We ran HSE03 on a 2D slab of MoTlOCl4 and found that its calculated maximum gap around the Fermi energy is 2.063 eV, its calculated ε(lowest unoccupied) − ε(highest occupied) is 2.063 eV and its largest on-site spin moment is 0.465 Bohr magnetons.
We ran r²SCAN+rVV10 on P_S in NiN2S2 (space group C2/m) (x_P = 12.5%) and found that its calculated maximum gap around the Fermi energy is 0.413 eV and its calculated ε(lowest unoccupied) − ε(highest occupied) is 0.000 eV.